According to rev-vdW-DF2, an adlayer of atomic F on Rh(100) (1.16 nm² cell) has an electron work function at a surface coverage of 7.7 nm⁻² of 6.92 eV, a Bader net charge per adsorbed species (mean) at 7.7/nm² of -0.56 e, an electron work function at a surface coverage of 10.3 nm⁻² of 7.23 eV, a Bader net charge per adsorbed species (mean) at 10.3/nm² of -0.53 e, an electron work function at a surface coverage of 13.8 nm⁻² of 7.66 eV and a Bader net charge per adsorbed species (mean) at 13.8/nm² of -0.52 e.
According to PBEsol on rescaled r²SCAN geometries, a free-standing 2.29 nm thick (110) film of OsSi (Pm$\bar{3}$m) (thickness of 11 atomic planes) (remark: this method missed its lab check on elements' work functions) has a WF of 5.14 eV.